Calculated properties

We ran PW91 on a (001) slab of Pt₃Au [C2/c] (slab thickness = 9.1 Å) and found that its density of states within about 0.2 eV of the Fermi level is 1.270 states/eV per atom. We ran DFT (LDA) on a (100) slab of tetragonal rutile vanadium dioxide (slab thickness = 4.6 Å) and found that its density of states within about 0.2 eV of the Fermi level is 0.437 states/eV per atom, its spin polarisation near the Fermi level is 94.64 % and its largest spin moment on one atom is 1.007 μB. We ran DFT-PBE on NiFe [P2/m] and found that its density of states within about 0.2 eV of the Fermi level is 0.815 states/eV per atom, its spin polarisation near the Fermi level is -60.01 % and its largest spin moment on one atom is 2.651 μB. In the lab, Fe0.5Ni0.5 (alloy, Fm-3m) shows an ordered moment of 2.54 μB (single crystal, for Fe, 300 K, disordered, neutron scattering). When a (010) slab of ordered NbAs₀.₅P₀.₅ [Imm2] (slab thickness = 15.3 Å) is calculated with DFT-PBEsol, the density of states within about 0.2 eV of the Fermi level is 0.432 states/eV per atom.